CaGdZr3N5 in R3m / r²SCAN / enthalpy of formation -1.86 eV per atom
potassium copper iron fluoride K2CuFeF6 in I4/mmm / r²SCAN+U / enthalpy of formation -2.60 eV per atom
osmium platinum indium phosphide Os4Pt4In2P in P4/mmm / r²SCAN / enthalpy of formation 0.00 eV per atom
6H-perovskite Ba3MgSb2O9 / r²SCAN / enthalpy of formation -2.53 eV per atom
He2FeSiF6 in I4/mmm / r²SCAN+U / enthalpy of formation -2.46 eV per atom
CoInCm2O6 in P21/c / r²SCAN / enthalpy of formation -2.53 eV per atom
SrBi2O6 in P-31m / r²SCAN+rVV10 / enthalpy of formation -1.55 eV per atom
Cs3 Sb2 Te3 in R3 / r²SCAN+rVV10 / enthalpy of formation -0.78 eV per atom
rock-salt MgSe in Fm-3m / r²SCAN / enthalpy of formation -1.46 eV per atom [experiment: formation enthalpy = -1.41 eV/atom (NaCl type (B1), 298 K)]
Y2Co3 intermetallic in Immm / GGA-PBE / enthalpy of formation -0.19 eV per atom
silver lead iodide AgPbI3 in R-3 / r²SCAN+rVV10 / enthalpy of formation -0.52 eV per atom
La4CoCd intermetallic in F-43m / r²SCAN / enthalpy of formation -0.16 eV per atom
LaCo2 intermetallic in Cmcm / GGA-PBE / enthalpy of formation -0.01 eV per atom
lithium lanthanum titanium oxide LiLaTi2O6 in R3 / r²SCAN / enthalpy of formation -3.32 eV per atom
gadolinium zinc iodide GdZnI5 in Cc / r²SCAN+rVV10 / enthalpy of formation -1.17 eV per atom
rhombohedral BiI3 in R-3 / HSE06+D3 / enthalpy of formation -0.47 eV per atom [experiment: formation enthalpy = -36 kcal/mol (AsI3 type, 298 K)]
W2Fe3Co intermetallic in P63/mmc / GGA-PBEsol / enthalpy of formation -0.07 eV per atom
lanthanum ruthenium iodide La2Ru2I in P63/mmc / r²SCAN+rVV10 / enthalpy of formation -0.68 eV per atom
Al3B2P4O16(PO4) in C2 / r²SCAN / enthalpy of formation -2.69 eV per atom
K2BaTl6 in P63/m / r²SCAN / enthalpy of formation -0.25 eV per atom
As1 Li1 S1 Zr1 in R3m / HSE / enthalpy of formation -1.31 eV per atom
zirconium iron antimonide Zr3FeSb5 in P63/mcm / r²SCAN / enthalpy of formation -0.31 eV per atom
C3H2N2Cl4 in Cm / r²SCAN+D4 / enthalpy of formation -0.11 eV per atom
cotunnite-type SrH2 / HSE / enthalpy of formation -0.60 eV per atom [experiment: formation enthalpy = -42.3 kcal/mol (distorted PbCl2 type)]